Relaxed structures from a DFT study of Mg on Al's site near the interface of amorphous Al2O3 on amorphous InGaZnO4

They can include metastable forms and reference structures, such as a clean host or a free molecule. Learned potentials proposed many of the starting structures, and made any amorphous part.

A periodic cell (Al51Ga20In20MgO158Zn20, net moment 1 μB), relaxed in r2SCAN:
270
Lattice="11 0 0 0 11 0 0 0 25.6374" pbc="T T T"
O 7.705 9.61 0.242
O 0.352 9.98 0.225
O 5.505 6.943 0.328
In 2.533 3.91 0.423
Zn 6.661 0.058 0.704
Zn 3.534 0.561 0.668
O 8.953 5.28 1.018
O 5.833 3.258 1.136
Ga 5.587 5.232 1.064
In 3.581 7.464 1.064
O 1.438 7.769 1.145
In 9.476 9.203 1.112
In 0.012 6.206 1.231
O 3.738 5.297 1.443
Zn 10.933 2.979 1.523
O 3.38 9.809 1.545
O 0.175 1.069 1.631
O 2.992 2.213 1.62
O 8.977 3.101 1.567
Zn 1.518 9.675 1.816
O 5.604 0.37 2.267
O 0.782 4.5 2.268
O 9.672 7.517 2.538
Ga 5.85 2.151 2.555
O 8.861 10.534 2.697
O 6.388 5.62 2.826
Zn 8.406 5.832 2.904
Ga 10.434 0.352 3.145
O 4.391 7.75 3.056
Ga 2.9 2.063 3.428
In 4.351 9.938 3.435
Zn 8.875 2.912 3.549
O 0.467 9.758 3.481
O 1.121 6.754 3.697
O 7.22 2.012 3.768
O 4.648 2.725 3.871
Zn 4.99 4.758 3.974
Ga 1.335 4.89 3.995
Ga 10.78 7.99 3.963
O 2.936 0.377 4.107
O 9.261 4.636 4.22
Zn 2.946 7.16 4.25
In 6.092 7.412 4.309
O 10.123 1.598 4.427
O 1.728 3.028 4.41
O 6.136 9.492 4.415
In 7.585 10.973 4.392
O 3.209 5.237 4.593
Zn 1.677 10.184 5.009
O 7.96 7.008 5.062
O 3.066 8.861 5.131
Ga 5.707 2.441 5.522
O 6.182 4.241 5.51
Zn 0.124 2.817 5.655
O 10.716 8.126 5.759
O 8.906 10.21 5.833
O 0.784 4.857 5.874
In 8.248 5.071 5.951
O 6.665 0.993 6.063
O 5.122 6.833 6.117
In 2.759 4.018 6.339
O 4.12 2.307 6.559
Zn 0.304 6.505 6.704
In 8.747 8.276 6.697
O 0.994 10.703 6.758
In 3.965 8.298 6.949
In 9.948 0.439 7.124
Zn 2.758 0.887 7.087
O 9.725 2.554 7.125
O 1.479 2.502 7.179
Zn 5.631 5.385 7.379
O 9.43 6.29 7.385
O 4.218 10.389 7.36
O 1.842 7.582 7.574
O 7.428 4.458 7.785
O 7.012 8.819 7.82
Ga 0.913 9.176 7.832
In 6.386 10.854 7.778
O 3.964 4.501 7.994
O 8.362 0.395 8.526
In 8.03 2.587 8.544
Ga 4.342 2.717 8.527
O 10.184 8.949 8.454
O 6.016 1.918 8.657
In 0.229 3.083 8.779
Zn 8.529 5.557 9.014
O 3.284 1.168 9.094
O 4.214 8.302 9.076
O 10.87 1.017 9.296
O 5.92 6.083 9.284
O 1.963 9.716 9.333
Ga 3.868 10.197 9.259
O 9.444 3.87 9.645
Zn 2.267 7.552 9.568
In 6.311 8.136 9.668
O 5.632 10.435 9.938
Zn 1.581 0.51 9.987
O 1.66 3.902 10.011
Ga 9.995 7.966 10.055
O 8.322 7.113 10.203
O 4.492 3.396 10.377
Ga 4.687 5.261 10.354
O 0.473 6.944 10.361
In 9.322 0.243 10.509
Zn 5.967 1.426 10.582
O 7.902 1.792 10.702
O 3.183 6.37 10.775
Ga 2.831 2.986 11.193
O 9.765 9.377 11.276
O 2.083 1.368 11.604
In 1.206 5.35 11.605
In 9.155 3.09 11.705
O 3.404 9.329 11.809
O 5.412 5.899 12.024
Zn 7.487 6.375 11.963
Ga 4.222 7.487 11.975
O 5.923 8.431 11.959
O 5.137 1.236 12.281
O 10.982 3.669 12.273
Zn 5.056 10.315 12.273
O 10.08 1.021 12.477
O 8.103 4.668 12.462
O 2.809 4.191 12.556
Ga 0.89 1.208 12.975
Ga 9.816 8.916 13.076
O 8.306 7.779 13.224
Ga 2.304 9.111 13.304
Zn 4.33 4.873 13.445
O 0.555 8.262 13.393
O 3.258 7.331 13.504
O 0.572 5.608 13.632
Ga 5.92 2.026 13.702
O 7.788 2.192 13.752
Ga 6.689 8.447 13.79
O 1.503 10.729 13.887
O 5.868 3.831 14.02
O 6.259 10.206 14.034
Al 0.068 3.987 14.077
Al 7.727 4.08 14.081
O 0.86 2.405 14.328
O 9.525 9.988 14.537
Al 0.649 6.98 14.636
In 9.285 1.102 14.789
O 9.426 3.785 14.832
O 7.449 5.584 15.055
O 3.103 9.223 15.082
O 5.731 7.604 15.221
Al 3.638 7.502 15.329
O 5.323 1.451 15.393
O 4.125 5.687 15.354
O 10.193 7.244 15.575
O 1.971 6.766 15.727
Al 1.931 10.412 15.655
Al 6.176 10.92 15.654
O 3.058 3.389 15.818
Al 5.819 5.69 15.852
O 0.668 4.246 16.033
Al 9.82 8.989 16.002
Al 1.395 2.494 16.068
Al 2.453 5.051 16.094
Al 8.638 6.494 16.051
O 7.825 0.283 16.205
O 2.232 0.979 16.296
O 8.18 8.265 16.316
Al 4.578 2.745 16.433
O 0.447 9.64 16.383
O 10.518 1.861 16.484
Al 9.805 3.565 16.668
O 5.734 4.094 16.8
O 5.517 9.743 16.764
Al 6.51 8.23 16.923
O 8.07 2.772 17.188
O 8.934 5.132 17.168
O 3.982 7.653 17.297
O 6.673 6.392 17.371
Al 7.302 4.289 17.607
O 2.702 10.121 17.656
Al 7.873 1.123 17.768
O 4.252 1.894 17.931
O 2.52 5.222 17.868
Al 4.194 9.316 17.854
O 1.521 2.572 18.041
Al 2.6 1.01 18.15
Al 0.987 9.532 18.106
Al 2.825 6.866 18.417
O 10.29 3.494 18.509
O 6.467 0.509 18.642
Al 10.862 1.768 18.616
O 1.405 7.886 18.585
O 10.216 9.055 18.614
O 9.303 0.781 18.742
Al 1.167 4.284 18.651
O 6.793 8.517 18.684
O 0.861 0.2 18.801
O 0.114 5.692 18.976
Al 7.224 6.83 19.125
O 7.529 4.622 19.32
Al 9.445 5.003 19.289
O 8.949 6.794 19.342
Al 10.712 7.399 19.306
Al 5.063 1.412 19.463
O 4.571 9.426 19.577
Al 9.457 10.274 19.656
Al 6.349 9.909 19.814
O 3.316 0.802 19.905
O 3.58 6.696 20.02
O 1.926 4.192 20.313
O 6.048 6.31 20.326
O 0.422 1.914 20.433
O 5.951 2.756 20.371
O 7.98 10.141 20.519
Al 0.95 0.195 20.697
Al 6.178 4.548 20.694
O 1.956 9.7 20.77
O 5.615 0.316 20.924
Al 2.982 5.408 21.043
O 0.095 7.442 21.034
Al 3.681 10.277 20.956
O 9.724 4.716 21.066
O 10.408 10.394 21.086
Al 4.979 7.479 21.163
Al 1.319 2.972 21.455
O 6.248 8.729 21.455
O 4.41 4.504 21.603
Al 6.554 1.649 21.694
Al 0.141 5.757 21.848
Al 1.652 8.158 21.764
O 3.61 8.45 21.98
O 1.926 6.311 22.109
Al 7.642 9.533 22.14
O 8.231 2.171 22.187
O 7.149 4.714 22.227
Al 8.748 3.917 22.304
O 2.709 2.409 22.432
O 0.999 0.441 22.516
O 0.596 4.028 22.608
O 3.834 10.944 22.732
Al 4.149 3.291 22.852
Al 10.625 10.208 22.855
O 5.142 6.699 22.979
O 9.111 9.025 22.99
O 7.107 0.048 23.094
O 5.587 2.271 23.071
Al 2.456 0.859 23.283
O 0.787 8.852 23.284
O 10.288 6.031 23.355
Al 6.561 5.781 23.546
Al 4.168 8.065 23.628
Al 5.333 10.901 23.683
Al 8.409 1.248 23.753
Al 9.395 7.433 23.811
O 9.26 3.77 24.038
O 7.715 6.993 24.046
O 9.952 0.462 24.139
Al 0.009 4.259 24.23
O 5.333 9.24 24.228
O 4.057 3.502 24.609
O 2.835 7.986 24.733
O 6.56 4.561 24.911
O 2.117 0.696 24.96
Al 5.709 2.678 24.972
Al 1.067 8.412 25.02
O 7.509 2.007 25.091
O 5.177 0.864 25.196
O 0.431 2.724 25.242
Mg 6.669 8.202 25.161
O 1.055 5.225 25.294
O 10.266 7.733 25.347
Al 0.377 0.85 25.42
Ga 8.217 3.79 25.603

A periodic cell (Al51Ga20In20MgO158Zn20, net moment 1 μB), relaxed in HSE06:
270
Lattice="11 0 0 0 11 0 0 0 25.6374" pbc="T T T"
O 0.269 9.915 0.241
Ga 8.296 3.709 0.29
O 7.689 9.606 0.289
O 5.5 6.953 0.393
In 2.526 3.877 0.497
Zn 6.862 0.257 0.595
Zn 3.599 0.492 0.668
O 8.97 5.293 1.032
Ga 5.583 5.146 1.097
In 10.925 6.112 1.108
In 3.467 7.426 1.091
O 1.34 7.696 1.129
In 9.43 9.097 1.121
O 5.82 3.188 1.189
O 3.74 5.302 1.406
O 3.333 9.729 1.547
O 3.051 2.16 1.626
O 9.023 2.654 1.636
Zn 10.927 2.865 1.647
O 0.366 0.947 1.752
Zn 1.47 9.647 1.821
O 5.613 0.287 2.154
O 0.858 4.453 2.191
O 9.69 7.477 2.527
Ga 5.782 2.038 2.57
O 8.886 10.47 2.709
O 6.379 5.576 2.817
Zn 8.443 5.725 2.881
O 4.399 7.688 3.024
Ga 10.444 0.276 3.187
Ga 2.878 1.982 3.424
In 4.355 9.877 3.383
O 0.481 9.686 3.515
Zn 8.818 2.777 3.558
O 1.173 6.702 3.706
O 7.134 1.912 3.816
O 4.622 2.648 3.892
Ga 1.39 4.85 3.943
Ga 10.815 7.92 3.935
Zn 5.038 4.662 4
O 2.962 0.304 4.104
O 9.236 4.505 4.239
Zn 2.993 7.091 4.273
In 6.09 7.356 4.311
O 1.691 2.976 4.355
O 6.118 9.422 4.356
In 7.559 10.874 4.355
O 10.115 1.449 4.557
O 3.248 5.154 4.572
Zn 1.704 10.111 5.024
O 7.933 6.932 5.082
O 3.098 8.8 5.125
Ga 5.737 2.353 5.511
O 6.21 4.157 5.52
Zn 0.127 2.869 5.642
O 10.698 8.056 5.727
O 0.842 4.84 5.841
O 8.854 10.102 5.791
In 8.255 5.014 5.955
O 6.688 0.906 6.073
O 5.108 6.806 6.114
In 2.789 3.969 6.323
O 4.149 2.266 6.563
Zn 0.336 6.481 6.69
In 8.769 8.203 6.696
O 0.953 10.684 6.744
In 9.898 0.481 6.865
In 3.959 8.274 6.951
Zn 2.77 0.875 7.095
O 9.752 2.569 7.12
O 1.498 2.493 7.174
O 4.238 10.357 7.34
Zn 5.639 5.357 7.384
O 9.455 6.232 7.372
O 1.835 7.607 7.587
O 7.44 4.434 7.793
O 7.065 8.787 7.843
In 6.45 10.81 7.787
Ga 0.896 9.2 7.871
O 3.978 4.46 7.966
O 8.458 0.408 8.448
In 8.067 2.566 8.541
Ga 4.388 2.696 8.523
O 10.189 8.885 8.48
O 6.061 1.899 8.668
In 0.251 3.041 8.783
Zn 8.568 5.525 9.008
O 3.332 1.146 9.092
O 4.234 8.293 9.065
Ga 3.905 10.186 9.217
O 5.917 6.075 9.291
O 1.994 9.718 9.337
O 10.949 1.045 9.395
O 9.46 3.83 9.649
Zn 2.268 7.552 9.572
In 6.317 8.11 9.656
O 5.676 10.4 9.895
Zn 1.653 0.502 10.032
O 1.637 3.916 10.022
Ga 9.995 7.945 10.083
O 8.333 7.077 10.216
O 4.488 3.413 10.366
Ga 4.695 5.27 10.374
O 0.482 6.948 10.413
In 9.385 0.221 10.451
Zn 6.03 1.354 10.571
O 7.96 1.733 10.693
O 3.203 6.39 10.782
Ga 2.834 3.023 11.178
O 9.746 9.373 11.289
O 2.128 1.406 11.636
In 1.193 5.349 11.62
In 9.158 3.067 11.707
O 3.404 9.339 11.837
O 5.417 5.912 12.039
Zn 7.508 6.362 11.972
Ga 4.22 7.498 11.988
O 5.912 8.442 11.984
O 5.21 1.221 12.278
O 10.954 3.701 12.299
Zn 5.04 10.315 12.327
O 10.092 1.024 12.508
O 2.812 4.223 12.542
O 8.093 4.64 12.463
Ga 0.897 1.247 12.967
Ga 9.802 8.928 13.092
O 8.299 7.785 13.242
Ga 2.291 9.116 13.31
Zn 4.343 4.868 13.441
O 0.541 8.285 13.426
O 3.248 7.357 13.518
Ga 5.955 2.024 13.704
O 0.584 5.63 13.651
O 7.814 2.207 13.781
Ga 6.684 8.454 13.798
O 1.508 10.754 13.866
O 5.874 3.825 14.036
Al 0.055 4.015 14.095
Al 7.731 4.093 14.095
O 6.261 10.206 14.077
O 0.846 2.428 14.329
O 9.506 9.986 14.561
Al 0.641 6.998 14.659
In 9.305 1.093 14.77
O 9.416 3.851 14.861
O 7.444 5.605 15.07
O 3.086 9.244 15.097
O 5.725 7.623 15.238
O 4.116 5.705 15.344
Al 3.627 7.52 15.326
O 5.333 1.462 15.389
O 10.188 7.267 15.606
Al 1.917 10.454 15.613
Al 6.189 10.94 15.682
O 3.057 3.397 15.79
Al 5.808 5.722 15.848
O 1.965 6.782 15.755
O 0.672 4.263 16.016
Al 9.814 9.009 16.037
Al 1.379 2.518 16.06
Al 2.445 5.049 16.067
Al 8.63 6.517 16.064
O 7.833 0.33 16.218
O 2.221 1.003 16.29
O 8.173 8.279 16.347
Al 4.59 2.782 16.395
O 0.449 9.691 16.357
O 10.489 1.886 16.462
Al 9.784 3.582 16.672
O 5.726 4.13 16.789
O 5.523 9.766 16.8
Al 6.503 8.237 16.942
O 8.056 2.839 17.249
O 8.924 5.168 17.206
O 3.948 7.679 17.283
O 6.648 6.413 17.379
Al 7.264 4.358 17.631
O 2.718 10.181 17.692
Al 7.898 1.175 17.77
O 2.501 5.212 17.837
Al 4.173 9.325 17.842
O 4.277 1.956 17.905
O 1.52 2.594 18.032
Al 2.62 1.067 18.122
Al 0.972 9.601 18.066
Al 2.711 6.883 18.308
O 10.319 3.534 18.486
O 1.36 7.963 18.54
O 6.478 0.568 18.632
Al 10.88 1.805 18.644
O 10.183 9.116 18.555
Al 1.153 4.311 18.651
O 6.725 8.516 18.718
O 0.862 0.218 18.823
O 9.317 0.836 18.755
O 0.124 5.76 18.908
Al 9.454 5.073 19.205
Al 7.201 6.809 19.161
O 7.455 4.779 19.338
O 8.942 6.858 19.316
Al 10.694 7.461 19.273
Al 5.107 1.551 19.445
O 4.534 9.376 19.627
Al 9.477 10.322 19.652
Al 6.372 9.995 19.792
O 3.318 0.929 19.859
O 3.453 6.752 19.913
O 1.906 4.242 20.337
O 0.459 1.93 20.428
O 5.949 2.853 20.437
O 5.946 6.422 20.369
O 7.988 10.19 20.497
Al 0.978 0.205 20.711
Al 4.827 7.798 20.721
Al 6.153 4.66 20.804
O 5.556 0.398 20.851
O 9.754 4.725 20.929
O 2.088 9.76 20.861
Al 3.75 10.538 20.911
Al 2.945 5.507 21.05
O 0.103 7.497 20.996
O 10.447 10.386 21.073
O 6.178 8.827 21.435
Al 1.307 3.002 21.47
O 4.38 4.669 21.708
Al 6.587 1.704 21.795
Al 0.052 5.785 21.786
Al 1.656 8.173 21.783
O 3.62 8.134 22.039
O 1.799 6.275 22.135
Al 7.584 9.635 22.13
O 8.254 2.369 22.221
O 7.173 4.869 22.316
Al 8.876 4.216 22.391
O 0.997 0.494 22.514
O 2.691 2.484 22.507
O 0.421 3.958 22.615
O 3.839 10.977 22.696
Al 4.13 3.403 22.93
Al 10.599 10.256 22.864
O 6.988 0.147 22.967
O 9.056 9.088 22.967
O 5.597 2.438 23.094
O 9.832 5.926 23.083
Al 2.456 0.873 23.305
O 0.758 8.876 23.268
Al 9.299 7.458 23.736
Al 4.129 8 23.7
Al 5.326 10.883 23.672
Al 8.685 1.713 23.834
Al 6.632 5.739 23.778
O 5.028 6.47 23.878
O 7.65 7.09 24.113
O 9.998 0.543 24.155
O 9.306 3.534 24.183
O 5.278 9.23 24.201
Al 0.087 3.922 24.31
O 4.059 3.523 24.69
O 2.773 8.018 24.775
O 2.143 0.546 24.963
Al 5.719 2.672 24.991
Al 1.005 8.399 25.011
O 5.166 0.872 25.14
O 7.497 1.962 25.149
O 6.671 4.522 25.091
O 1.002 5.108 25.206
O 10.268 7.668 25.215
Mg 6.612 8.28 25.178
O 0.552 2.569 25.352
Al 0.435 0.739 25.507

A periodic cell (Al51Ga20In20MgO158Zn20, charge -1), relaxed in HSE06:
270
Lattice="11 0 0 0 11 0 0 0 25.6374" pbc="T T T"
Ga 8.273 3.731 0.208
O 0.274 9.907 0.217
O 5.424 6.978 0.305
O 7.665 9.621 0.26
In 2.52 3.897 0.447
Zn 6.84 0.262 0.615
Zn 3.527 0.535 0.622
Ga 5.582 5.255 1.014
O 8.899 5.321 1
In 3.504 7.422 1.048
In 10.887 6.128 1.11
O 1.364 7.693 1.107
In 9.416 9.117 1.056
O 5.838 3.259 1.159
O 3.729 5.28 1.411
O 3.033 2.191 1.615
O 9.017 2.694 1.589
Zn 10.921 2.89 1.589
O 3.325 9.818 1.555
O 0.344 0.967 1.705
Zn 1.46 9.63 1.8
O 0.802 4.484 2.205
O 5.784 0.314 2.324
Ga 5.801 2.13 2.548
O 9.646 7.516 2.499
O 8.836 10.533 2.605
O 6.337 5.628 2.798
Zn 8.386 5.765 2.849
O 4.298 7.717 3.026
Ga 10.395 0.3 3.11
Ga 2.84 2.028 3.413
In 4.27 9.902 3.414
Zn 8.834 2.866 3.493
O 0.433 9.72 3.486
O 1.078 6.739 3.721
O 7.14 2.073 3.819
O 4.589 2.692 3.857
Zn 4.96 4.703 3.912
Ga 1.339 4.891 3.947
Ga 10.735 7.973 3.926
O 2.906 0.362 4.125
In 7.375 10.92 4.138
O 9.239 4.575 4.225
Zn 2.895 7.137 4.248
In 5.997 7.349 4.277
O 1.665 3.027 4.365
O 6.007 9.408 4.398
O 10.132 1.484 4.497
O 3.2 5.207 4.567
O 7.859 6.944 5.03
Zn 1.622 10.179 5.027
O 2.99 8.843 5.116
Ga 5.703 2.436 5.475
O 6.14 4.248 5.491
O 8.712 10.099 5.559
Zn 0.134 2.967 5.666
O 10.601 8.126 5.722
O 6.571 0.911 5.946
O 0.835 4.917 5.872
In 8.209 5.043 5.925
O 5.047 6.868 6.122
In 2.785 4.046 6.348
In 9.777 0.556 6.492
O 4.144 2.341 6.576
In 8.637 8.245 6.573
Zn 0.267 6.561 6.692
O 0.824 10.746 6.723
In 3.866 8.324 6.927
Zn 2.746 0.963 7.105
O 9.747 2.607 7.05
O 1.495 2.548 7.185
O 4.148 10.421 7.296
Zn 5.615 5.416 7.367
O 9.381 6.326 7.361
O 1.722 7.721 7.608
In 6.375 10.842 7.668
O 7.419 4.446 7.759
O 7.056 8.839 7.833
Ga 0.821 9.333 7.93
O 3.977 4.512 7.988
O 8.44 0.443 8.158
In 8.085 2.573 8.492
Ga 4.414 2.742 8.546
O 6.084 1.911 8.664
O 10.138 9.083 8.672
In 0.246 3.031 8.816
Zn 8.548 5.524 8.993
O 4.191 8.354 9.023
O 3.33 1.196 9.122
Ga 3.884 10.254 9.185
O 5.912 6.13 9.269
O 1.977 9.798 9.361
O 10.97 1.115 9.584
O 9.423 3.797 9.623
Zn 2.266 7.622 9.574
In 6.284 8.156 9.655
O 5.69 10.408 9.788
O 1.684 3.912 10.003
In 9.374 10.92 9.977
Zn 1.671 0.532 10.179
O 8.337 7.058 10.227
Ga 9.99 7.916 10.162
O 4.522 3.455 10.364
Ga 4.71 5.31 10.378
O 0.5 6.948 10.399
Zn 6.136 1.254 10.561
O 8.093 1.481 10.607
O 3.228 6.452 10.768
Ga 2.876 3.035 11.184
O 9.761 9.383 11.328
In 1.234 5.359 11.592
In 9.191 2.83 11.724
O 2.19 1.44 11.754
O 5.898 8.5 11.943
O 3.381 9.373 11.894
O 5.457 5.945 12.029
Zn 7.553 6.267 11.975
Ga 4.232 7.535 12
O 10.952 3.711 12.17
O 5.266 1.234 12.254
O 8.147 4.516 12.406
Zn 4.994 10.347 12.431
O 2.864 4.288 12.498
O 10.173 1.151 12.86
Ga 0.999 1.293 13.148
Ga 9.808 8.924 13.125
O 8.301 7.757 13.203
O 0.56 8.262 13.447
Ga 2.293 9.115 13.384
Zn 4.354 4.928 13.465
O 3.295 7.337 13.537
Ga 5.945 2.057 13.716
O 0.599 5.597 13.652
O 7.8 2.195 13.812
Ga 6.694 8.435 13.77
Al 0.023 3.984 13.919
O 5.889 3.861 14.013
O 1.553 10.76 13.983
Al 7.779 4.062 14.071
O 6.254 10.188 14.065
O 1.064 2.645 14.365
O 9.513 9.923 14.611
Al 0.661 6.957 14.675
In 9.309 1.055 14.826
O 9.501 3.845 14.84
O 7.49 5.575 15.039
O 3.124 9.215 15.129
O 5.763 7.601 15.218
O 5.324 1.452 15.389
O 4.162 5.697 15.391
Al 3.668 7.499 15.363
O 10.209 7.212 15.618
O 1.999 6.752 15.748
Al 1.98 10.421 15.741
Al 6.189 10.926 15.672
Al 5.863 5.665 15.846
O 3.099 3.422 15.906
Al 1.428 2.545 16.139
Al 8.641 6.478 16.088
Al 9.853 8.951 16.072
O 7.829 0.284 16.22
Al 2.51 5.073 16.187
O 2.26 1.014 16.331
O 10.559 1.875 16.428
O 0.729 4.276 16.403
O 8.205 8.24 16.369
O 0.482 9.626 16.412
Al 4.604 2.734 16.471
Al 9.865 3.569 16.682
O 5.775 4.072 16.791
O 5.537 9.742 16.771
Al 6.519 8.218 16.933
O 8.099 2.754 17.198
O 8.929 5.106 17.188
O 4.003 7.67 17.332
O 6.683 6.384 17.356
Al 7.32 4.254 17.622
O 2.723 10.137 17.66
Al 7.893 1.115 17.783
O 2.617 5.254 17.95
Al 4.221 9.333 17.869
O 4.29 1.889 17.968
O 1.543 2.543 18.122
Al 1.008 9.534 18.135
Al 2.627 1.028 18.193
O 10.28 3.465 18.524
Al 1.132 4.322 18.515
Al 2.858 6.898 18.478
O 1.428 7.901 18.617
O 10.218 9.045 18.586
O 6.487 0.513 18.652
O 9.333 0.76 18.731
Al 10.885 1.772 18.677
O 6.753 8.491 18.7
O 0.872 0.187 18.83
O 0.083 5.722 18.851
Al 7.208 6.799 19.133
Al 9.447 5.009 19.237
O 7.502 4.66 19.319
O 8.936 6.801 19.33
Al 10.703 7.391 19.282
Al 5.101 1.42 19.509
O 4.567 9.464 19.59
Al 9.462 10.254 19.648
Al 6.347 9.908 19.831
O 3.337 0.813 19.933
O 3.554 6.734 20.103
O 1.819 4.261 20.317
O 5.969 2.784 20.414
O 6.029 6.319 20.353
O 0.407 1.884 20.466
O 7.986 10.118 20.504
Al 0.933 0.175 20.718
Al 6.199 4.566 20.744
O 1.949 9.695 20.769
O 5.667 0.351 20.939
O 9.763 4.689 20.966
O 0.098 7.417 21.006
Al 3.666 10.284 20.967
Al 2.932 5.416 21.072
O 10.398 10.365 21.087
Al 4.976 7.484 21.218
Al 1.265 3.006 21.433
O 6.228 8.765 21.477
O 4.366 4.509 21.627
Al 6.619 1.687 21.743
Al 0.078 5.741 21.821
Al 1.633 8.148 21.759
O 3.582 8.475 21.999
O 8.253 2.341 22.208
O 1.855 6.287 22.167
Al 7.611 9.614 22.155
O 7.162 4.807 22.281
Al 8.851 4.175 22.409
O 0.976 0.41 22.523
O 2.635 2.443 22.466
O 0.469 3.98 22.631
O 3.833 0 22.705
Al 4.114 3.286 22.861
Al 10.588 10.203 22.865
O 5.093 6.731 23.004
O 9.068 9.047 22.992
O 7.13 0.162 23.065
O 5.564 2.285 23.087
O 9.853 5.907 23.118
Al 2.427 0.852 23.272
O 0.749 8.83 23.26
Al 6.508 5.819 23.61
Al 4.144 8.127 23.643
Al 5.346 0 23.656
Al 8.539 1.522 23.779
Al 9.267 7.415 23.753
O 7.601 7.079 24.096
O 9.964 0.504 24.158
O 9.283 3.552 24.169
O 5.299 9.326 24.199
Al 0.046 3.946 24.3
O 4.028 3.507 24.619
O 2.801 8.008 24.736
O 2.108 0.56 24.937
Al 5.702 2.722 24.981
O 6.542 4.574 24.957
Al 1.018 8.373 24.988
O 7.467 1.998 25.137
O 5.165 0.901 25.212
O 0.971 5.12 25.22
O 10.255 7.659 25.224
Mg 6.573 8.281 25.189
O 0.544 2.582 25.32
Al 0.397 0.746 25.463
